DFT results

compound & system & functional & remark & result \\
\hline
amorphous Si$_{3}$N$_{4}$ with 4.3×10¹⁴ cm⁻² NH$_{2}$ and 4.3×10¹⁴ cm⁻² NH & Mo(CO)6 adsorbed on a full inhibitor layer of hexafluoroacetylacetone (enol) (bound by Hhfac + NH2* → C5HO2F6* + NH3; 1.7 per nm²), 1.16 nm² cell & transition-state theory on HSE06-D3(BJ)//r2SCAN+rVV10 & not checked against measurements; one patch of a glass that a learned potential made; the slab has a lower form; with estimated vibrations & log10 of the molecular desorption rate constant in s⁻¹ at 150 °C 12.9 \\
a-Al$_{2}$O$_{3}$ (7.2 OH/nm²) & MoCl5 adsorbed on a full inhibitor layer of pivalic acid (bound by tBuCOOH + OH* → C5H9O2* + H2O; 3.6 per nm²), 1.11 nm² cell & transition-state theory on optB88-vdW//r2SCAN+rVV10 & not checked against measurements; one patch of a glass that a learned potential made; the slab has a lower form; with estimated vibrations & log10 of the molecular desorption rate constant in s⁻¹ at 250 °C 12.4 \\